At the CCSD(T)//ωB97X-D3(BJ) level, gaseous GeHMeCl2 (name: dichloro(methyl)germane) (remark: not checked against measurements) shows a vertical ionization energy of 11.16 eV, an adiabatic ionisation potential (AIP) of 10.70 eV, an adiabatic EA of 0.69 eV and a vertical photodetachment energy of the anion of 2.78 eV.
At the rev-vdW-DF2//r²SCAN+rVV10 level, the removal of one surface atom as PCl3(g) on InP (110) surface, bare before adsorption, with 4.1 × 10¹⁴ Cl atoms/cm² adsorbed (1.47 nm² cell) (remark: not checked against measurements; a rebuilt layer, which a real surface needn't reach; an upper bound) shows an energy of removal at the most favourable site found, using surface ligands where any are needed of 3.90 eV.
According to scalar-relativistic Hartree-Fock, an isolated pair of neutral Ni and Cs atoms (lowest electronic state found, head-on collision, by centre-of-mass energy) (remark: not checked against measurements) has a r_min at 10 eV of 1.750 Å, a r_min at 30 eV of 1.394 Å, a r_min at 100 eV of 1.103 Å, a r_min at 300 eV of 0.874 Å, a r_min at 1000 eV of 0.636 Å and a r_min at 3000 eV of 0.4556 Å.
At the rev-vdW-DF2//r²SCAN+rVV10 level, the reaction [C2H5O]* + HfCl4 → Cl* + [C2H5O]HfCl3 at a full inhibitor layer of ethanol (bound by EtOH → C2H5O* + ½ H2; 6.7 per nm²) on bare (100) face of TiN (1.78 nm² cell) (remark: not checked against measurements; in the adsorbed product the ligand only bridges to the surface) shows a reaction energy to the adsorbed products, relative to the separated reactants of 0.87 eV.
According to LAK on r²SCAN geometries, an H atom (neighbours In at 1.83 Å (which has 4 O), In at 2.31 Å (5 O); nearest O at 2.67 and 2.77 Å) at an O vacancy holding one H (charge +1; as H on metal; the missing O was bonded to 3 In and 1 Zn; nearest metals In at 2.0 Å, Zn at 2.5 Å, In at 2.6 Å, In at 2.8 Å and In at 3.0 Å) in amorphous oxide of In and Zn in the atomic ratio 5:1 (remark: such values missed their lab check, which had only other elements; a learned potential made the glass) has a ²H quadrupole coupling constant C_Q of 0.041 MHz and a quadrupolar asymmetry of 0.49.
At the r²SCAN-D4//ωB97X-D3(BJ) level, the gas-phase ligand exchange Ir(MeCp)(chd) + AlH3 → IrH(chd) + AlH2(MeCp) (chd: 1,3-cyclohexadiene) (remark: not checked against measurements) shows a ΔH_TS (298 K, singlet, step 1 of 2, vs. separated reactants) of 8.5 kJ/mol.
At the r²SCAN+rVV10 level, the reaction H(surface) + 1/2 F2(g) → F(surface) + 1/2 H2(g) on 4H-SiC(0001), with one H on each top Si atom, after replacing 12.2 H per nm² by F (0.98 nm² cell) (remark: this method missed its lab check on metals; a rebuilt layer, which a real surface needn't reach; on the hexagonally stacked one of this polytype's two terraces) shows a coverage-averaged reaction energy, 0 → this coverage of -4.18 eV.
According to PBEsol + Boltzmann transport with a constant mean free path, Be3Nb in No. 166 (r2SCAN structure) (remark: the same calculation in r2SCAN missed its lab check) has a single-band carrier concentration at 295 K from the absolute value of the mean R_H of 1.36 ×10²² cm⁻³ and a Hall mobility per nm of mean free path at 295 K of 2.40 cm²/(V s).
At the one-shot HSE06 on r²SCAN+rVV10 orbitals and geometries level, a substrate-free Hf0.5Zr0.5O2 film with a thickness of 8 cation layers, cut parallel to the (111) plane of the polar Pca21 crystal (polar axis c, Hf and Zr in alternate planes, with 4 H2O taken up on each face per 45 Å² cell) (remark: not checked against measurements; some molecules are loosely bound and turn easily; sensitive to the arrangement of H) shows an IE shift vs. bare film (from bulk E_v, avg. of both faces) of -0.59 eV.
According to HSE06 (partly with r²SCAN force constants) + T-matrix and Boltzmann transport, an oxygen interstitial defect in c-BN (charge +1, 1 unpaired electron, no free-carrier scattering, 1e20 defects/cm³) (remark: the same calculation in r2SCAN missed its lab check on dopants that give free carriers; the defect's scattering is probably a little low; leaves out scattering by the defect's spin or reorientation; from a small supercell, whose images affect the defect strongly) has a lattice thermal conductivity at room temperature with defect scattering from force-constant changes only (defect mass neglected) of 556 W/(m K).
According to rev-vdW-DF2//r²SCAN+rVV10, the reaction WF4* → WF3* + F* (further dissociation; following WF6 → WF5* + F* and then WF5* → WF4* + F*; the grafted W is bonded to four Mo of the surface) on bare Mo(110) (1.12 nm² cell) (remark: not checked against measurements) has an activation energy of 0.64 eV and an E_a,rev of 0.38 eV.
According to CCSD(T)//ωB97X-D3(BJ), the reaction SnS2(g) + e⁻ → SnS(g) + S⁻(g) (remark: not checked against measurements) has an E_th (thermochemical, 0 K) of 0.26 eV.
According to r²SCAN on r²SCAN+rVV10 geometries, a C atom (in C5H9N2, which has no bond to the surface; bonded to H and 2 N) of reacted 1,3-dimethylimidazol-2-ylidene (turned into C5H9N2 (with H from the slab, with no bond to the surface)) on Si(100)-(2×1) with every dimer capped by one OH and one H, the OH groups aligned on one side of the row (coverage 0.85 per nm²) (remark: other products may be lower) has an initial-state Bader charge of C (no core hole) of 0.96 e.
According to detailed balance with unit sticking on optB88-vdW//rev-vdW-DF2, Si2H6(ads) on CoSi(100) with Co/Si termination (remark: the same calculation in rev-vdW-DF2 missed its lab check on binding energies; some starts fell apart, so it may be short-lived) has a log₁₀ of the desorption rate coefficient in s⁻¹ at 200 °C of -4.4, a log₁₀ of the desorption rate coefficient in s⁻¹ at 300 °C of -0.7 and a log₁₀ of the desorption rate coefficient in s⁻¹ at 400 °C of 1.9.
At the r²SCAN+rVV10 level, a surface Si atom (bonded to 4 Ni and Si, and to C of the adsorbate; level with the adsorbate-free surface's top heavy atom) beside intact adsorbed CF3COOH on pristine NiSi(010) in the Pnma setting with b as the smallest lattice parameter (coverage 0.89 per nm²) (remark: the thin slab distorts; the surface is metastable, as it has a lower form; at best metastable, as a reacted form is lower) shows a length of the shortest silicon–nickel bond of 2.31 Å, a length of the longest silicon–nickel bond of 2.38 Å, an internuclear distance of the silicon-silicon bond of 2.53 Å and a substrate–adsorbate bond distance d(Si–C) of 2.00 Å.
According to collision theory for hard spheres 5 Å across, the gas-phase oxidative addition Ru(CH3)Cp(CO) + HCl → RuH(CH3)CpCl(CO) (remark: not checked against measurements; no saddle was found, and the real rate may be far lower; may be far slower at low pressure) has a log10 of the upper-bound bimolecular rate constant in cm³/(molecule·s) at 100 °C (high-pressure limit) of -9.4, a log10 of the upper-bound bimolecular rate constant in cm³/(molecule·s) at 200 °C (high-pressure limit) of -9.4, a log10 of the upper-bound bimolecular rate constant in cm³/(molecule·s) at 300 °C (high-pressure limit) of -9.3 and a log10 of the upper-bound bimolecular rate constant in cm³/(molecule·s) at 400 °C (high-pressure limit) of -9.3.
According to a collision-limit estimate on PBE0-D3(BJ), the gas-phase reaction Ge(NMe2)2(OiPr)2 → Ge(NMe2)2(OiPr) + OiPr (remark: not checked against measurements) has an upper limit of log10 k∞ (k∞ in s⁻¹) at 200 °C of -19.4, an upper limit of log10 k∞ (k∞ in s⁻¹) at 300 °C of -12.3 and an upper limit of log10 k∞ (k∞ in s⁻¹) at 400 °C of -7.3.
At the ωB97M-V//r²SCAN+rVV10 level, AlMe2Cl adsorbed on fluorinated bixbyite In2O3(111), with 3.4 bridging F per nm² (coverage 0.56 per nm², reacted: split into AlC2H6 (on F and O) and Cl (on In), 1 Al-Cl bond opened) (remark: not checked against measurements; counts from the monomer, though the vapour can be largely dimers; other products may be lower) shows an adsorption energy of the reacted state relative to the gas-phase molecule (negative if exothermic) of -2.61 eV.
At the CCSD(T)//ωB97X-D3(BJ) level, the vapor-phase elimination of atomic H from HNiPr2 to give NiPr2 (parent molecule: diisopropylamine) (remark: not checked against measurements) shows a BDE at 0 K of 3.98 eV.
According to PBE0-D3(BJ)//ωB97X-D3(BJ), the gas-phase dissociative ionization e⁻ + MoCp2(NH2) → MoCp(NH2)⁺ + Cp + 2 e⁻ (remark: not checked against measurements) has an E_th (thermochemical, 0 K) of 9.29 eV.
At the harmonic transition-state theory on rev-vdW-DF2 level, the reaction Ru(EtCp)(dmpd)* → Ru(dmpd)* + (EtCp)* on Ru(0001) precovered with 3.8 NH per nm² (1.59 nm² cell, dmpd: 2,4-dimethylpentadienyl) (remark: this method missed its lab check on clean surfaces' barriers; the saddle is mainly another motion than the bond's breaking; may be too fast, as any rise to the separated fragments isn't counted) shows a 200 °C forward rate constant, log10(k/s⁻¹) of 1.8, a 300 °C forward rate constant, log10(k/s⁻¹) of 3.8 and a 400 °C forward rate constant, log10(k/s⁻¹) of 5.2.
At the HSE06+D3(BJ)//r²SCAN+rVV10 level, a supported Ni_4 cluster on a single layer of MoS2 (lowest form found, unreacted with the surface) (remark: the same calculation in r2SCAN+rVV10 missed its lab check; the program warned about an electronic state) shows a −E_form per atom of the adsorbed cluster, relative to isolated adatoms (positive = stable) of 0.08 eV.
At the optB88-vdW//rev-vdW-DF2 level, the surface reaction SiI2CH3(a) → CH3(a) + SiI2(a) over Si-terminated PtSi(011) (axes b < a < c) (remark: not checked against measurements) shows a reaction energy with each species adsorbed separately of -0.29 eV.
According to r²SCAN+rVV10, the reaction C2F3O2* + H* → CF3COOH at a full inhibitor layer of CF3COOH (bound by CF3COOH + OH* → C2O2F3* + H2O; 4.2 per nm²) on amorphous HfO2 surface bearing 6.7 OH groups per nm² (1.19 nm² cell) (remark: one patch of a glass that a learned potential made) has a transition-state Bader charge of the reacting H atom of 0.66 e.
According to PBE0-D3(BJ)//ωB97X-D3(BJ), the ionizing collision of an electron with a free CuCl2 molecule producing CuCl + Cl⁺ + 2e (remark: not checked against measurements; the double hybrid and the other functionals disagree) has an E_th (thermochemical, 0 K) of 15.73 eV.
According to PBEsol at r²SCAN's lattice, a pair made of an yttrium-on-hafnium substitution and a hydrogen interstitial defect in zircon-type HfSiO4 (charge 0, C1 symmetry, local vibrational mode: the 3rd highest of 4, in a phonon gap) (remark: its lab check passed, but had no case like this) has a mode frequency (harmonic) of 835 cm⁻¹.
At the DFT-r2SCAN level, a tin-on-lithium substitution in LiNbO3-type TaLiO3 shows a distance between Sn and its nearest neighbor O in the +3 charge state of 2.01 Å, an off-center displacement of Sn (charge state +3) of 0.05 Å, a distance between Sn and its nearest neighbor O in the +1 charge state of 2.26 Å and an off-center displacement of Sn (charge state +1) of 0.33 Å.
According to HSE06 on r²SCAN geometries, an H atom (neighbours Zn at 1.72 Å (which has 4 O), Zn at 1.78 Å (4 O), In at 2.43 Å (5 O); nearest O at 2.49 and 2.52 Å) at interstitial H (charge 0; as H on metal; nearest metals Zn at 1.7 Å, Zn at 1.8 Å, In at 2.4 Å, Zn at 3.2 Å and In at 3.3 Å) in amorphous oxide of In and Zn in the atomic ratio 1:1 (remark: a learned potential made the glass; the structure isn't a minimum in HSE06; this form is never the stable one in HSE06) has a s-orbital spin population in the atom's PAW sphere of 0.161 electrons.
At the DFT-PBEsol level, Sc-doped polar orthorhombic ZrO2 (Pca2₁) with Sc on 6.25% of cation sites and charge-compensating vacancies on 1.56% of O sites (clamped to the polar phase's (111) plane at -3% biaxial strain, in its own lowest orientation, one quasi-random Zr30Sc2O63 cell) (remark: not checked against measurements) shows a shortest axis of the pseudocubic unit cell of 5.005 Å, a middle pseudocubic lattice parameter of 5.038 Å and a longest edge of the pseudocubic cell of 5.177 Å.
At the LAK on r²SCAN geometries level, a Ga atom (bonded to 5 O; 3.55 Å from the defect) at an O vacancy holding one H (charge +1; as H on metal; the missing O was bonded to 1 In and 2 Ga; nearest metals Ga at 1.7 Å, In at 2.0 Å, Ga at 2.8 Å, Ga at 2.9 Å and Ga at 3.3 Å) in amorphous In-Ga-Zn oxide (In:Ga:Zn = 2:3:1) (remark: such values missed their lab check; a learned potential made the glass) shows a ⁷¹Ga quadrupolar coupling constant C_Q of -11.9 MHz.
At the r²SCAN+rVV10 on rescaled rev-vdW-DF2 geometries level, one Ru atom filling a monovacancy 4.6 Å beneath the Ta(110) surface (remark: the same calculation in rev-vdW-DF2 missed its lab check on pure metals) shows an energy to replace one tantalum atom with ruthenium using the elemental solids as reservoirs of -1.29 eV.
At the DD-r²SCAN level, interstitial Pt in β-Si3N4 in P63/m (in its lowest form at each charge) (remark: not checked against measurements) shows an Ω_rel for q = -2 with E_F at the valence-band maximum of 4.4 Å3, a relaxation volume of the defect with charge -2, electron chemical potential at the CBM of -0.1 Å3, a strain derivative of the defect formation energy, dE_f/dε, for biaxial tension in the (001) plane, q = -2, E_F at the VBM of -38 meV/% and a ∂E_form/∂ε for [100] uniaxial loading with free lateral relaxation, tensile strain positive, charge -2, Fermi energy at the VBM of -11 meV/%.